- YSc (P-6m2), +2.4% biaxial strain in the (0001) plane: SCAN density of states within about 0.2 eV of the Fermi level 1.918 states/eV per atom, mean Fermi velocity 2.492 10⁵ m/s, energy relative to the unstrained cell 9.110 meV/atom, mean in-plane stress, positive in tension 2.344 GPa
- hcp Au: DFT (PBE) (remark: doubtful) density of states within about 0.2 eV of the Fermi level 0.314 states/eV per atom